First-principles data

According to GGA-PBEsol, V₄NbSi₃ [I4/mcm] (ε_biax = +2.4% in the (001) plane) has a density of states within about 0.4 eV of the Fermi level of 0.772 states/eV per atom, an energy relative to the unstrained cell of 20.71 meV/atom and a mean in-plane stress, positive in tension of 9.974 GPa.
According to r²SCAN, Pb₃La₅ [P6₃/mcm] ((0001)-plane biaxial strain: +2.4%, cell clamped out of plane) has a density of states within about 0.4 eV of the Fermi level of 0.939 states/eV per atom, an energy relative to the unstrained cell of 15.82 meV/atom and a mean in-plane stress, positive in tension of 2.833 GPa.
At the rev-vdW-DF2 level, Sn₂Si₄C₃Ge₃ [P3m1] (ε_biax = +2.4% in the (0001) plane) shows a density of states within about 0.4 eV of the Fermi level of 0.171 states/eV per atom.
At the r²SCAN level, MnPt [P4/mmm] shows a density of states within about 0.4 eV of the Fermi level of 0.335 states/eV per atom and a largest spin moment on one atom of 4.027 μB. In the lab, MnPt (P4/mmm) shows an ordered moment of 4.3 μB (for Mn, neutron diffraction).
According to r²SCAN, WMo6CrN8 [Pm] (+1% biaxial strain in the (001) plane) has a density of states within about 0.4 eV of the Fermi level of 0.444 states/eV per atom.
At the LAK level, pyrite-type RuO₂ shows a density of states within about 0.4 eV of the Fermi level of 0.445 states/eV per atom.
At the rev-vdW-DF2 level, Ge₂BiGaTe₅ [P3m1] (30% unlike-species pairs, P3m1 ordering) shows a density of states within about 0.4 eV of the Fermi level of 0.344 states/eV per atom and an energy relative to the P3m1 order with 20% unlike pairs of 0.624 meV/atom.
According to RPBE, SnCu₂S₃ [Cm] (ordered, space group Cm) has a density of states within about 0.4 eV of the Fermi level of 0.372 states/eV per atom.
According to LDA, V₅HfCN₅ [P3m1] (ε_biax = -3.6% in the (0001) plane) has a density of states within about 0.4 eV of the Fermi level of 0.475 states/eV per atom, an energy relative to the unstrained cell of 45.53 meV/atom and a mean in-plane stress, positive in tension of -24.33 GPa.
According to GGA-PBEsol, Pt₈GeSi₇ [Pm] has a density of states within about 0.4 eV of the Fermi level of 0.254 states/eV per atom.
According to LDA, FeCo [P2₁/m] has a density of states within about 0.4 eV of the Fermi level of 0.857 states/eV per atom, a spin polarisation near the Fermi level of -62.97 % and a largest spin moment on one atom of 2.699 μB. In the lab, Fe0.5Co0.5 (alloy) shows an ordered moment of 2.9 μB (for Fe, neutron diffraction).
At the PBE+D3(BJ) level, Nb2Mo2SSe7 [P3m1] (+0.5% biaxial strain in the (0001) plane) shows a density of states within about 0.4 eV of the Fermi level of 0.383 states/eV per atom, an energy relative to the unstrained cell of 0.559 meV/atom and a mean in-plane stress, positive in tension of 1.025 GPa.
According to GGA-PBE, BAlNSb [P3m1] (at 4 GPa) has a density of states within about 0.4 eV of the Fermi level of 0.162 states/eV per atom.
According to r²SCAN, Fe7Co5Ni2 [P2/m] (+2% biaxial strain in the (001) plane) has a density of states within about 0.4 eV of the Fermi level of 0.638 states/eV per atom, a spin polarisation near the Fermi level of -60.07 % and a largest spin moment on one atom of 3.008 μB.
At the SCAN level, Al₂In₄N₃Sb₃ [Cm] (remark: doubtful) shows a density of states within about 0.4 eV of the Fermi level of 0.226 states/eV per atom.
According to TPSS, W₄VSi₁₀ [I4/mmm] (at 2 GPa) has a density of states within about 0.4 eV of the Fermi level of 0.207 states/eV per atom.